PBEsol on r2SCAN+rVV10 geometries predicts that KNbO3 with the perovskite structure (coherent (001) layer, biaxial misfit strain um = -1%, Cm phase, pseudo-cubic axes ordered a ≤ b) (remark: not checked against measurements; functionals give different space groups) has an average Born effective charge of K along the a axis of 1.15 e, a ⟨Z*bb⟩ of K of 1.15 e, an avg. K Born effective charge (BEC, cc component) of 1.19 e, an average Born effective charge of Nb along the a axis of 8.65 e, a ⟨Z*bb⟩ of Nb of 8.65 e and an avg. Nb Born effective charge (BEC, cc component) of 7.04 e.